Calculated properties

When B on the Mg site neighboring Li on the Mg site in rock salt magnesium oxide (charge +1, spin 1/2, about Cs symmetry, nucleus: Mg with 6 O at 2.04 to 2.14 Å, 2.14 Å from the atom with the most spin, mean of 2 alike) is calculated with DD-PBE0 on HSE06 geometries (remark: HSE06, which gave the structure, may spread the hole too far; the isotropic part lacks core polarization), the isotropic HFCC of magnesium-25 is 2.06 MHz and the b(²⁵Mg) = (A∥ − a)/2 is -0.25 MHz.